First-principles data

hexagonal lanthana, point defect Ti_{La}, charge +2, spin 1/2, about Cs symmetry, nucleus: La with 7 O at 2.33 to 2.76 Å, 2.76 Å from the atom with the most spin, mean of 2 alike | HSE (remark: the isotropic part lacks core polarization) | isotropic ¹³⁹La hyperfine coupling a: -12.4 MHz | axial ¹³⁹La hyperfine coupling b (A∥ = a + 2b): -1.16 MHz